Calculated properties

At the r2SCAN level, Mg$_{2}$RhIn$_{2}$ (space group I4$_{1}$/amd) shows a field gradient Vzz (Mg) of 1.64 ×10²¹ V/m², a field gradient's asymmetry (Mg) of 0.94, a quadrupole coupling size (Mg) of 7.91 MHz, a highest NQR line (Mg) of 2.11 MHz, a field gradient Vzz (Rh) of 2.56 ×10²¹ V/m² and a field gradient's asymmetry (Rh) of 0.00.
At the r2SCAN level, HgCd$_{2}$O$_{3}$ (space group R$\bar{3}$m) shows a field gradient Vzz (Cd) of 2.47 ×10²¹ V/m² and a field gradient's asymmetry (Cd) of 0.00.
At the r2SCAN level, Sc$_{4}$GaSnO (space group Cmcm) shows a field gradient Vzz (Ga) of -2.59 ×10²¹ V/m², a field gradient's asymmetry (Ga) of 0.11, a quadrupole coupling size (Ga) of 10.7 MHz, a highest NQR line (Ga) of 5.36 MHz, a field gradient Vzz (Sn) of -3.53 ×10²¹ V/m² and a field gradient's asymmetry (Sn) of 0.05.
At the r2SCAN level, Na$_{3}$LiTi$_{2}$O$_{6}$ (space group C2/m) shows a field gradient Vzz (Li) of 0.038 ×10²¹ V/m², a field gradient's asymmetry (Li) of 0.24, a quadrupole coupling size (Li) of 0.036 MHz, a highest NQR line (Li) of 0.018 MHz, a field gradient Vzz (Ti) of 1.24 ×10²¹ V/m² and a field gradient's asymmetry (Ti) of 0.04.
According to r2SCAN, Ag2Sn (space group C2/m) has a field gradient Vzz (Sn) of 5.77 ×10²¹ V/m² and a field gradient's asymmetry (Sn) of 0.83.
At the r2SCAN level, SrCa$_{3}$GeSi$_{3}$ (space group Pmm2) shows a field gradient Vzz (Sr) of -1.43 ×10²¹ V/m², a field gradient's asymmetry (Sr) of 0.64, a quadrupole coupling size (Sr) of 10.5 MHz, a highest NQR line (Sr) of 1.69 MHz, a field gradient Vzz (Ge) of -11.1 ×10²¹ V/m² and a field gradient's asymmetry (Ge) of 0.43.
At the r2SCAN level, Hf$_{8}$Co$_{3}$Cu (space group C222) shows a field gradient Vzz (Cu) of -0.69 ×10²¹ V/m², a field gradient's asymmetry (Cu) of 0.76, a quadrupole coupling size (Cu) of 3.69 MHz and a highest NQR line (Cu) of 2.01 MHz.
According to r2SCAN, BaCrPdAs$_{2}$ (space group I$\bar{4}$m2) has a field gradient Vzz (Ba) of -4.57 ×10²¹ V/m², a field gradient's asymmetry (Ba) of 0.00, a quadrupole coupling size (Ba) of 26.1 MHz, a highest NQR line (Ba) of 13.0 MHz, a field gradient Vzz (Cr) of 0.81 ×10²¹ V/m² and a field gradient's asymmetry (Cr) of 0.00.
At the r2SCAN+U level, CrOF3 (space group P41) shows a field gradient Vzz (Cr) of 6.94 ×10²¹ V/m², a field gradient's asymmetry (Cr) of 0.42, a quadrupole coupling size (Cr) of 25.2 MHz, a highest NQR line (Cr) of 13.0 MHz, a field gradient Vzz (O) of 2.83 ×10²¹ V/m² and a field gradient's asymmetry (O) of 0.89.
At the r2SCAN level, CuAu$_{3}$Al$_{2}$ (space group Imma) shows a field gradient Vzz (Cu) of 0.54 ×10²¹ V/m², a field gradient's asymmetry (Cu) of 0.30, a quadrupole coupling size (Cu) of 2.86 MHz and a highest NQR line (Cu) of 1.45 MHz.
According to r2SCAN, Ca2AlSi (space group Amm2) has a field gradient Vzz (Al) of -1.06 ×10²¹ V/m², a field gradient's asymmetry (Al) of 0.93, a quadrupole coupling size (Al) of 3.77 MHz, a highest NQR line (Al) of 1.01 MHz, a field gradient Vzz (Si) of 0.37 ×10²¹ V/m² and a field gradient's asymmetry (Si) of 0.51.
At the r2SCAN level, Ti$_{4}$Pd$_{5}$Ag (space group P4/mmm) shows a field gradient Vzz (Ag) of -0.65 ×10²¹ V/m² and a field gradient's asymmetry (Ag) of 0.00.
At the r2SCAN level, WMoRuRh (space group Pmmm) shows a field gradient Vzz (Ru) of 1.11 ×10²¹ V/m², a field gradient's asymmetry (Ru) of 0.70, a quadrupole coupling size (Ru) of 12.4 MHz, a highest NQR line (Ru) of 3.44 MHz, a field gradient Vzz (Rh) of 1.89 ×10²¹ V/m² and a field gradient's asymmetry (Rh) of 0.04.
At the r2SCAN level, La2FeRuSi2 (space group P-4m2) shows a field gradient Vzz (Ru) of 4.08 ×10²¹ V/m², a field gradient's asymmetry (Ru) of 0.00, a quadrupole coupling size (Ru) of 45.3 MHz, a highest NQR line (Ru) of 13.6 MHz, a field gradient Vzz (Si) of -0.45 ×10²¹ V/m² and a field gradient's asymmetry (Si) of 0.43.
According to r2SCAN, Zr$_{3}$Co$_{2}$IrGa$_{3}$ (space group P$\bar{6}$2m) has a field gradient Vzz (Zr) of 1.56 ×10²¹ V/m², a field gradient's asymmetry (Zr) of 0.32, a quadrupole coupling size (Zr) of 6.62 MHz, a highest NQR line (Zr) of 1.95 MHz, a field gradient Vzz (Co) of 9.06 ×10²¹ V/m² and a field gradient's asymmetry (Co) of 0.00.
According to r2SCAN+U, K$_{3}$Cr(AsO$_{4}$)$_{2}$ (space group P$\bar{3}$m1) has a field gradient Vzz (Cr) of -0.177 ×10²¹ V/m², a field gradient's asymmetry (Cr) of 0.24, a quadrupole coupling size (Cr) of 0.641 MHz, a highest NQR line (Cr) of 0.324 MHz, a field gradient Vzz (As) of -9.22 ×10²¹ V/m² and a field gradient's asymmetry (As) of 0.00.
According to r2SCAN, YMgRh4Al2 (space group P4/mmm) has a field gradient Vzz (Rh) of -2.44 ×10²¹ V/m² and a field gradient's asymmetry (Rh) of 0.19.
According to r2SCAN, Cu$_{3}$SiSeS$_{3}$ (space group Cm) has a field gradient Vzz (Si) of 0.28 ×10²¹ V/m², a field gradient's asymmetry (Si) of 0.25, a field gradient Vzz (Se) of 21.7 ×10²¹ V/m² and a field gradient's asymmetry (Se) of 0.24.
According to r2SCAN, Bi$_{3}$ZrNbO$_{9}$ (space group P2$_{1}$) has a field gradient Vzz (Zr) of 5.72 ×10²¹ V/m², a field gradient's asymmetry (Zr) of 0.63, a quadrupole coupling size (Zr) of 24.4 MHz, a highest NQR line (Zr) of 6.85 MHz, a field gradient Vzz (Nb) of 7.03 ×10²¹ V/m² and a field gradient's asymmetry (Nb) of 0.33.
At the r2SCAN level, Pb2SmAl3O8 (space group Pn-3m) shows a field gradient Vzz (Pb) of -43.7 ×10²¹ V/m², a field gradient's asymmetry (Pb) of 0.00, a field gradient Vzz (Al) of -1.74 ×10²¹ V/m², a field gradient's asymmetry (Al) of 0.49, a quadrupole coupling size (Al) of 6.17 MHz and a highest NQR line (Al) of 1.77 MHz.
At the r2SCAN level, Ba2AgUO6 (space group C2/m) shows a field gradient Vzz (Ag) of -4.04 ×10²¹ V/m², a field gradient's asymmetry (Ag) of 0.53, a field gradient Vzz (Ba) of -4.24 ×10²¹ V/m², a field gradient's asymmetry (Ba) of 0.37, a quadrupole coupling size (Ba) of 24.2 MHz and a highest NQR line (Ba) of 12.4 MHz.
According to r2SCAN+rVV10, C16H24Cl4N2Pd (space group C2) has a field gradient Vzz (N) of 1.91 ×10²¹ V/m², a field gradient's asymmetry (N) of 0.10, a quadrupole coupling size (N) of 0.946 MHz and a highest NQR line (N) of 0.732 MHz.
According to r2SCAN, La$_{6}$NiAg$_{2}$ (space group P2$_{1}$/c) has a field gradient Vzz (Ni) of 4.83 ×10²¹ V/m², a field gradient's asymmetry (Ni) of 0.10, a quadrupole coupling size (Ni) of 18.9 MHz, a highest NQR line (Ni) of 9.47 MHz, a field gradient Vzz (Ag) of 7.63 ×10²¹ V/m² and a field gradient's asymmetry (Ag) of 0.57.
According to r2SCAN, Ba2Cu2Cd2S5 (space group C2/m) has a field gradient Vzz (Ba) of 3.05 ×10²¹ V/m², a field gradient's asymmetry (Ba) of 0.64, a quadrupole coupling size (Ba) of 17.4 MHz, a highest NQR line (Ba) of 9.28 MHz, a field gradient Vzz (Cu) of 10.7 ×10²¹ V/m² and a field gradient's asymmetry (Cu) of 0.05.